Simulation summary

alpha-alumina, Mn-on-Al substitution, charge 0, spin 2, about C1 symmetry, nucleus: Mn with 6 O at 1.88 to 2.08 Å, part of the defect and with the most spin; DD-PBE0 on HSE06 geometries (remark: not checked against measurements); nuclear quadrupole coupling constant of ⁵⁵Mn 82.9 MHz
Nb4N3 (space group I4/mmm), O at a vacancy trap on the N sublattice, most favorable of the nonequivalent N sites, O in 6-fold Nb coordination, counting the cost of creating the vacancy, chemical potentials of O from gaseous O2 and of N from its elemental phase; RPBE on rescaled r2SCAN geometries (remark: not checked against measurements); E_sol (no ZPE) -1.29 eV; heat of solution with the ZPE correction calculated in r2SCAN -1.26 eV
amorphous In-Ga-Zn-O (In:Ga:Zn = 1:2:1), O atom (bonded to 1 In, 2 Ga and 1 Zn; 2.85 Å from the defect) at an O vacancy holding one H (charge +1; as H on metal; the missing O was bonded to 1 In, 1 Ga and 1 Zn; nearest metals Zn at 2.0 Å, Ga at 2.0 Å, In at 2.9 Å, Ga at 3.1 Å and Ga at 3.2 Å); r²SCAN (remark: not checked against measurements; a learned potential made the glass; without the cell's charged background, about 0.2 eV higher per unit of positive charge; with the core hole its sign may differ); O 1s binding energy shift in the initial-state approximation, relative to the O mean in the pristine film 0.44 eV; defect-induced initial-state shift in the O 1s binding energy of the same atom 0.16 eV
amorphous In-Ga-Zn-O (In:Ga:Zn = 1:1:2), O atom (neighbours Zn at 1.97 Å (which has 4 O), Zn at 1.97 Å (4 O), Ga at 2.00 Å (5 O), Zn at 2.08 Å (4 O); 2.56 Å from the defect) at an O vacancy (charge +2; the missing O was bonded to 4 Zn; nearest metals Zn at 1.9 Å, Zn at 2.2 Å, Zn at 2.4 Å, Zn at 2.7 Å and Zn at 2.9 Å); HSE06 on r2SCAN geometries (remark: such values missed their lab check; a learned potential made the glass); C_Q(¹⁷O) 3.49 MHz; electric field gradient asymmetry parameter 0.34
amorphous Na2Si2O5, one N2 molecule, at one cell's lowest site, centred 2.31 Å from the nearest atom of the undisturbed glass, closest contact N to Na 2.61 Å; r2SCAN on r2SCAN+rVV10 geometries (remark: not checked against measurements; a learned potential made the glass; bonds of the glass change); E(host + dissolved gas) − E(host) − E(free gas) 0.21 eV
alpha-calcium fluoride, H interstitial, total magnetic moment 0 μB for q = +1 and 1 μB for q = 0; HSE06 (remark: one charge is never the lowest (negative U); such values missed their lab check); Franck–Condon energy EFC in final charge state +1, from the ground-state geometry of initial charge state 0 6.05 eV
amorphous In-Ga oxide (In:Ga = 2:1), O atom (bonded to 3 In and 1 Ga; 3.54 Å from the defect) at interstitial H (charge -1; as a hydroxyl; nearest metals Ga at 2.4 Å, In at 2.5 Å, In at 2.6 Å, In at 2.6 Å and In at 2.9 Å); r²SCAN (remark: such values missed their lab check; a learned potential made the glass; it may ionize in a larger cell; metals trap two of the electrons, and in HSE06 such forms are almost never as stable as charge +1); C_Q(¹⁷O) 3.14 MHz; electric field gradient asymmetry parameter 0.55
AlCpCl2 adsorbed on Al-terminated Ni2Al3(10-11); rev-vdW-DF2 (remark: this method missed its lab check on binding energies); harmonic free energy of adsorption at 10 Pa and 200 °C -1.20 eV; harmonic free energy of adsorption at 10 Pa and 300 °C -0.94 eV; harmonic free energy of adsorption at 10 Pa and 400 °C -0.69 eV
Co_5 cluster adsorbed on the α-cristobalite SiO2(101) surface at a coverage of 4.9 single silanols/nm², most favorable lying-down configuration; r2SCAN+rVV10 (remark: may include a change of the surface itself; the flat form isn't level); minimum Co-Co interatomic distance in the cluster 2.21 Å; d_min(O_surf) 2.12 Å; total Bader charge of the cluster 0.23 e; net spin magnetization of the cluster by Hirshfeld partitioning 10.9 Bohr magnetons; adhesion energy relative to the free cluster frozen in its supported geometry (positive = bound) 1.73 eV
bixbyite indium oxide (space group Ia-3), Os-on-In substitution, charge +3, spin 1, on the In site with 6 O at a mean 2.19 Å, about C2 symmetry, nucleus: In with 6 O at 2.13 to 2.41 Å, 3.43 Å from the atom with the most spin, mean of 2 alike; HSE06 (remark: the isotropic part lacks core polarization); smallest-magnitude principal value of the ¹¹⁵In hyperfine tensor 40.7 MHz; principal ¹¹⁵In hyperfine coupling constant of intermediate magnitude 40.9 MHz; principal ¹¹⁵In hyperfine coupling constant of largest magnitude 46.6 MHz
the aqueous oxidation of the Si-H bond of Si(OSiH3)(SiH3)2-H (a cluster model of silicon's native oxide) by H2SO5, 3 further explicit waters, etchant at 1 mol/L, its parts already together, one-step oxidation; ωB97M-V/C-PCM//B3LYP-D4 (remark: this method missed its lab check); Gibbs free energy of the reactant complex relative to the separated reactants at 25 °C 32.0 kJ mol⁻¹; Gibbs energy of the transition state relative to the separated reactants (Si-O forms, H-O forms, Si-H breaks, O-O breaks and H transfer, 25 °C) 130.9 kJ mol⁻¹; relative free energy of the product complex (PC) at 25 °C, with the sum of the isolated reactants set to zero -416.2 kJ mol⁻¹
rutile SnO2 (space group P42/mnm), In on Sn's site, net spin 1 μB at charge 0 and 0 μB at charge -1; HISS (remark: such values missed their lab check); full width at half maximum of the emission band at 0 K for electron capture at charge 0 0.54 eV
reaction MoCl5* + H* → MoCl4* + HCl* on Mo/Si-terminated tetragonal MoSi2(110); rev-vdW-DF2 (remark: the saddle is only one stage's, and another may be higher; DFT didn't follow the whole path); d(Mo–Cl) at the transition state for the bond being cleaved 3.84 Å; Cl-H bond length in the transition state (forming bond) 1.35 Å; ν‡ (magnitude of the imaginary frequency, fixed slab) 62 1/cm; transition-state net Bader charge of the adsorbate -1.21 e; E_ZPE(TS) − E_ZPE(IS) 0.02 eV
amorphous In-Ga-Zn oxide (In:Ga:Zn = 2:1:2), In atom (bonded to 6 O; 3.85 Å from the defect) at an O vacancy holding one H (charge +1; as H on metal; the missing O was bonded to 1 In, 1 Ga and 1 Zn; nearest metals Ga at 1.9 Å, Zn at 2.2 Å, Zn at 2.7 Å, In at 3.0 Å and Ga at 3.7 Å); r²SCAN (remark: such values missed their lab check, which had only other elements; a learned potential made the glass; the sign means little, as η is near 1); ¹¹⁵In NQCC (C_Q) -157 MHz; electric field gradient asymmetry parameter 0.91
hexagonal gallium nitride, Sn–Ca complex (Sn_Ga–Ca_Ga), charge +1, spin 1/2, about C1 symmetry, nucleus: Ga with 4 N at 1.92 to 1.99 Å, 1.99 Å from the atom with the most spin; PBEsol on HSE06 geometries; CQ(⁶⁹Ga) 17.9 MHz; integrated spin magnetization in the atom's Voronoi volume 0.000 electrons
bare AlN(10-10), ordered monolayer of the sulfonic acid C10H5F17O3S (R-SO3H → RSO3* + H*, R = 1H,1H,2H,2H-perfluorodecyl, H* on a surface anion), 3.24 molecules per nm², 1 per cell; rev-vdW-DF2 (remark: this kind of calculation missed its lab check; such tilts were far too large); polar angle of the tail axis measured from the substrate normal 37 deg